Computed values

## aqueous Ge(GeH3)(OH)2-OGeH3, before any attack on the bond shown by the dash
ωB97M-V/SMD//B3LYP-D4 results
Wiberg bond index of the Ge–O bond to the leaving group: 0.76
charge of the central Ge in Knizia's intrinsic atomic orbital scheme: 1.36 e
charge of the departing O atom in the intrinsic atomic orbital basis: -0.95 e
HOMO energy level (E_HOMO): -9.857 eV
LUMO energy (may be a diffuse state): 0.754 eV

## cubic lanthana, interstitial chlorine (Cl_i)
r²SCAN results
remark: the guest may have taken a host atom's site
Bader charge on Cl for defect charge state q = -1: -0.75 e

## an extra W atom in porous organosilicate glass (SiCOH) with two methyl groups to three Si, charge +2, Fermi level at mid-gap, mean over cells' lowest sites
HSE06 on r2SCAN geometries results
remark: not checked against measurements; the glass is a bond-switching model
formation energy with μ_W set to the energy of an isolated W atom: -0.62 eV

## amorphous oxide with a metal composition of In:Ga:Zn = 2:1:3, In atom (bonded to 5 O; 3.60 Å from the defect) at an O vacancy holding one H (charge +1; as H on metal; the missing O was bonded to 1 Ga and 2 Zn; nearest metals Ga at 1.8 Å, Zn at 1.9 Å, Zn at 2.1 Å, Zn at 2.9 Å and Ga at 3.3 Å)
LAK on r2SCAN geometries results
remark: such values missed their lab check, which had only other elements; a learned potential made the glass
C_Q(¹¹⁵In): -222 MHz

## atomic Si adsorbed on Si-terminated Mo3Si(110) precovered with 11.8 O per nm², surface cell area 1.35 nm²
rev-vdW-DF2 results
remark: the surface itself rearranges; the layer rearranges into a higher form than its reference, and a lower one may exist; the layer has a lower arrangement that the search missed
sum of net atomic Bader charges over the adsorbate: -0.07 e
work-function difference between the surface with and without the adsorbate: 0.01 eV
harmonic ν_max of the adsorbate: 326 1/cm

## aqueous reaction HF + C6H8O3Si (SMILES O[Si](O)(O)c1ccccc1) → SiF(OH)3 + C6H6 (SMILES c1ccccc1), 1 mol dm⁻³ in pure water, undissociated forms, no explicit solvent
ωB97M-V/C-PCM//B3LYP-D4 results
remark: checked against only a few measurements
Gibbs free energy change for the reaction at 25 °C: -145.5 kJ mol⁻¹

## (001)-oriented polar orthorhombic HfO2 (space group Pca2_1) between short-circuited molybdenum-terminated MoN(0001) electrodes, 8 cation layers, mismatch taken up by straining the NiAs-type MoN, abrupt interfaces, no domain walls, P = 0 taken at cubic fluorite
TASK on r2SCAN+rVV10 geometries results
remark: not checked against measurements; the electrode is strained by up to 5.7%
out-of-plane electric field E_film (negative if opposed to the polarization P): 3.9 MV/cm

## amorphous indium gallium oxide with an atomic In:Ga ratio of 1:2, O atom (bonded to 3 Ga; 2.88 Å from the defect) at an O vacancy (charge +2; the missing O was bonded to 1 In and 2 Ga; nearest metals Ga at 2.1 Å, In at 2.1 Å, Ga at 2.2 Å, Ga at 2.6 Å and Ga at 3.4 Å)
LAK on r2SCAN geometries results
remark: such values missed their lab check; a learned potential made the glass
¹⁷O QCC (C_Q): 4.09 MHz

## substitutional rhodium impurity on a host site 0.7 Å below the stepped (321) face of molybdenum
rev-vdW-DF2 results
remark: this method missed its lab check on pure metals
reaction energy ΔE for host + Rh(s) → Rh-substituted host + Mo(s): -0.28 eV
solute segregation energy (zero at the corresponding site 4.0 Å deep, negative where this site is more stable): -0.74 eV

## Nb4N3 (I4/mmm), vacancy-mediated osmium diffusion, occupying the Nb lattice site, associated with a missing Nb atom
RPBE on r2SCAN geometries results
remark: the same calculation in r2SCAN missed its lab check
E_a for diffusion at constant c_v: 2.90 eV

## a free-standing (110) film of 12 cation layers cut from anatase (I41/amd) TiO2, with 1 HF taken up on each face per 25 Å² cell
r2SCAN+rVV10 results
remark: not checked against measurements
surface stress along the 5.34 Å cell edge (tensile positive): -0.94 N/m
surface stress τ transverse to the 5.34 Å unit-cell edge (τ > 0 tensile): -0.46 N/m
absolute shear surface stress along the 5.34 Å lattice vector: 1.30 N/m

## oxygen-deficient In-doped rutile TiO2 (2 Ti-site In and 1 O vacancy in 24 f.u.), minimum-energy configuration among those tried, relaxed to σ = 0, SG P1, ideal rutile axes a ≤ b, one domain, 0 K, constant strain
GGA-PBEsol results
remark: the same calculation in r2SCAN+rVV10 missed its lab check; the rutile cell can't hold a distortion that may lower it; a very soft mode makes the permittivity uncertain along one axis; the cell is polar, so this may be a frozen ferroelectric's response; undoped rutile TiO2 comes out much too soft
⟨ε_s⟩: 321
a-axis static dielectric constant: 177
static dielectric tensor component ε_bb: 149
static k value in the c direction: 640

## alpha-aluminum oxide (R-3c), germanium–lanthanum complex (Ge_Al–La_Al), charge-state-specific ground-state geometry
HSE results
remark: not checked against measurements
trace of the relaxation volume tensor for q = -1, E_F at the VBM: 28.9 Å³
relaxation volume in charge state -1 with the Fermi level at the conduction band minimum: 20.7 Å³
slope of defect formation energy vs. (001) biaxial tensile strain, charge state -1, Fermi level at VBM: -1079 meV/%
rate of change of the formation energy with uniaxial-stress tensile strain along [100], q = -1, Fermi energy at the valence band edge, lowest value over orientations: -401 meV/%
max ∂E_form/∂ε for [100] uniaxial stress, tension positive, maximum taken over orientations, charge state q = -1, ε_F = VBM: -352 meV/%

## O vacancy near the interface of an amorphous Al2O3 layer on a WSe2 monolayer, 3-coordinated site (all Al) in amorphous Al2O3, 2.5 Å away from interface 2
r2SCAN+rVV10 results
remark: one site in one model; not converged with the cell's size; a lower structure may be missing; the same calculation in HSE06 missed its lab check
effective correlation energy U (negative for negative-U behavior), charge state +1: -0.75 eV

## bare Ta(110), ordered monolayer of the carboxylic acid C7H6O2 (R-COOH → RCOO* + ½ H2, R = phenyl), 5.21 molecules per nm², 2 per cell
r2SCAN+rVV10 on rev-vdW-DF2 geometries results
remark: not checked against measurements; a carboxylate has bent over, and binds through its carbon too
reaction energy per molecule relative to the uncoated surface and gas-phase molecules (negative = favorable): -3.55 eV

## fluorinated m-HfO2(-111) slab with 18.3 F atoms per nm² of surface, N atom (bonded to 2 C and Hf, and to Hf of the surface) of intact adsorbed HfCp(NMe2)3, surface coverage 0.76 nm⁻²
PBEsol ΔSCF on r2SCAN+rVV10 geometries results
remark: its lab check passed, but had no case like this; the surface is metastable, as it has a lower form; a bond of the surface opens
N 1s core ionization energy (relative to the vacuum level of the surface with no adsorbate, calibrated using one experimental peak): 405.82 eV

## thermal ALD of rhodium on Rh(100) with [RhCl(CO)2]2 as the precursor and H2 as the co-reactant, doses: 10 Pa for 2 s then 100 Pa for 10 s, with 5 s purges
a mean-field microkinetic model on r2SCAN+rVV10//rev-vdW-DF2 (worse than guessing on published processes) results
remark: this model missed its lab check; the model has no sink for the precursor's carbon, so any that stays limits growth; self-limited growth
net number of Rh atoms deposited per unit area per cycle at 100 °C: 1.3 atoms/nm²
net number of Rh atoms deposited per unit area per cycle at 200 °C: 5.7 atoms/nm²
net number of Rh atoms deposited per unit area per cycle at 300 °C: 8.1 atoms/nm²

## monoclinic zirconium dioxide, chlorine–magnesium complex (Cl_O–Mg_Zr), charge -2, spin 1/2, on the O site with 3 Zr at a mean 2.09 Å, about C1 symmetry, nucleus: Zr with 7 O at 2.05 to 2.29 Å, 3.29 Å from the atom with the most spin
HSE results
remark: not checked against measurements
C_Q(⁹¹Zr): -21.3 MHz
quadrupolar asymmetry parameter η_Q: 0.19

## one cobalt adatom on a 1×1 commensurate rhodium overlayer two atomic layers thick on Cu(111)
transition-state theory on RPBE with r2SCAN+rVV10's prefactor results
remark: not checked against measurements; probably depends on the cell's size; the added element's arrangement is assumed; the prefactor is assumed, and may be tenfold off; only a scale, as the barrier is under 3 kT
jump rate per path along the easiest diffusion direction at 400 °C: 2.3e+11 s⁻¹

## H_ad on the Al-terminated Al3Ta(110) slab already carrying 10.0 C adatoms per nm², surface cell area 1.4 nm²
rev-vdW-DF2 results
remark: the surface itself rearranges; the layer rearranges into a lower form than its reference; may include a further rebuilding of the surface
d_min(H–Al), adsorbate H to surface Al: 1.78 angstrom

## Si3H8* dissociating to SiH3SiH2* + SiH3* on Si/Ti-terminated C54 TiSi2(131) in the a < b < c axis convention
RPBE//rev-vdW-DF2 results
remark: not checked against measurements; an adsorbate has partly split
reaction energy with each species adsorbed separately: -1.37 eV

## aqueous etch step in which OH⁻ breaks the Si-O bond of the Si(CH2Cl)(CH3)2-OSiH3 cluster (a model for a silylated oxide or low-k layer), 3 extra explicit H2O, [etchant] = 1 M, associative pathway
ωB97M-V/SMD//B3LYP-D4 results
remark: this method missed its lab check; the change with temperature is unreliable
Gibbs free energy barrier at 80 °C (largest rise from the reactants or any preceding minimum): 74.8 kJ mol⁻¹
log10 k (Eyring, per bond, k in s⁻¹, 80 °C, 1 M etchant): 1.8

## wurtzite gallium(III) nitride (P6_3mc), aluminum–boron complex (Al_Ga–B_Ga), charge +1, Cs symmetry, local vibrational mode: the 10th highest of 10 found about its light atoms, in a phonon gap
r²SCAN results
remark: further local modes may be missing
inclination to the c axis of the motion of the aluminum atom in the defect: 51 deg

## amorphous In-Zn oxide (In:Zn = 5:1), In atom (bonded to 5 O; 3.80 Å from the defect) at interstitial H (charge -1; as H on metal; nearest metals Zn at 1.8 Å, In at 2.0 Å, In at 3.3 Å, In at 3.3 Å and In at 3.4 Å)
LAK on r2SCAN geometries results
remark: such values missed their lab check, which had only other elements; a learned potential made the glass; usually not the lowest form at this charge
C_Q(¹¹⁵In): -166 MHz